Calculated properties

cubic Mn3Ga (Pm-3n)
functional: PBE
remark: not the ground state
heat of formation: 0.00 eV per atom

orthorhombic NbWV2Si4 (Pmm2)
functional: r2SCAN
remark: doubtful: it includes the strain energy of another functional's geometry
heat of formation: -0.22 eV per atom

monoclinic HfZr2TiO8 (P2), P2 chemical order, 25% hetero-pairs
functional: PBEsol
heat of formation: -3.44 eV per atom

trigonal MoRuN2 (P-3m1)
functional: PBEsol
remark: doubtful: it includes the strain energy of another functional's geometry
heat of formation: -0.05 eV per atom

orthorhombic Sc2TiGeO7 (Cmc2_1)
functional: PBEsol
remark: doubtful: it includes the strain energy of another functional's geometry
heat of formation: -2.81 eV per atom

tetragonal Fe4BiP (P4mm)
functional: revPBE
remark: doubtful: it includes the strain energy of another functional's geometry
heat of formation: 0.25 eV per atom

orthorhombic SnC2O6 (C222)
functional: LDA
heat of formation: -1.29 eV per atom

rhombohedral Zn5S2Se2Te (R3m)
functional: PET-OMat-S (machine-learned potential)
heat of formation: -0.67 eV per atom

GeGa3SbSe7 (P3m1)
functional: r2SCAN
remark: doubtful: it includes the strain energy of another functional's geometry
heat of formation: -0.37 eV per atom

hexagonal RuNbCN (P-6m2)
functional: PBEsol
heat of formation: -0.10 eV per atom

monoclinic Bi2TaNbO8 (Pm)
functional: SevenNet-0 (machine-learned potential)
heat of formation: -2.01 eV per atom

hexagonal InVC2 (P6_3mc)
functional: PBEsol
heat of formation: 0.68 eV per atom

MoReS2Se2 (Pm)
functional: PBE
remark: doubtful: it includes the strain energy of another functional's geometry
heat of formation: -0.50 eV per atom

orthorhombic RhCo11 (Pmm2)
functional: PBEsol
heat of formation: 0.02 eV per atom

rhombohedral CuBiS2 (R-3m)
functional: LDA
heat of formation: -0.26 eV per atom
expt.: CuBiS2 (Pnma): formation enthalpy = -138.2 kJ/mol (298 K, EMF)

Ge5Si3C4 (Pm)
functional: PET-OMat-S (machine-learned potential)
heat of formation: 0.43 eV per atom

cubic Hg2CuSn (Fm-3m)
functional: PBE
heat of formation: 0.29 eV per atom

L12 AuAg3
functional: PBE
heat of formation: -0.04 eV per atom

BaSrZr2O6 (Amm2)
functional: r2SCAN
heat of formation: -3.62 eV per atom

tetragonal GeSiO4 (I-4m2)
functional: r2SCAN
remark: doubtful: it includes the strain energy of another functional's geometry
heat of formation: -2.28 eV per atom

rhombohedral MnFe2PdNi12 (R-3m)
functional: PBEsol
heat of formation: -0.04 eV per atom

TiSiC2 (P3m1)
functional: PBE
heat of formation: -0.18 eV per atom

TlVSi2O6 (C2/c)
functional: PBE+U
heat of formation: -2.66 eV per atom

LuPb2AsSe6 (P4/mmm)
functional: r2SCAN
heat of formation: -0.40 eV per atom

orthorhombic WMnCo2P2 (Pmn2_1)
functional: PBEsol
heat of formation: -0.61 eV per atom

trigonal Mg2HgPAs (P3m1)
functional: PET-OMAD-S (machine-learned potential)
heat of formation: -0.36 eV per atom

tetragonal KBiO2 (P4mm)
functional: r²SCAN+D4
heat of formation: -1.31 eV per atom

tetragonal Au4Al5Ga3 (P-42m)
functional: PET-OMat-S (machine-learned potential)
heat of formation: -0.37 eV per atom

trigonal Cu2MgSnS4 (P-3m1)
functional: r2SCAN
remark: doubtful: it includes the strain energy of another functional's geometry
heat of formation: -0.47 eV per atom

tetragonal WMoO6 (P4/mmm)
functional: PBEsol
heat of formation: -2.05 eV per atom

monoclinic MgZnO2 (Cm)
functional: MACE-MPA-0+D3(BJ) (machine-learned potential)
heat of formation: -2.21 eV per atom

monoclinic AgGaSSe (Pc), P1 chemical order, 50% hetero-pairs
functional: r2SCAN
remark: doubtful: it includes the strain energy of another functional's geometry
heat of formation: -0.57 eV per atom